{"compound": "amorphous phase of In-Ga-Zn-O with 5:1:3 cation stoichiometry", "system": "O atom (of a hydroxyl; neighbours Zn at 2.25 Å (which has 5 O), In at 2.33 Å (6 O), In at 2.48 Å (5 O); H at 0.969 Å; 0.97 Å from the defect) at interstitial H (charge +1; as a hydroxyl; nearest metals Zn at 2.6 Å, In at 2.8 Å, Zn at 2.8 Å, In at 2.9 Å and Ga at 3.0 Å)", "method": "HSE06 on r2SCAN geometries", "remark": "such values missed their lab check; a learned potential made the glass; includes a lasting rearrangement of the glass", "nuclear quadrupole coupling constant C_Q of ¹⁷O [MHz]": -6.72, "asymmetry parameter η of the electric field gradient tensor": 0.56}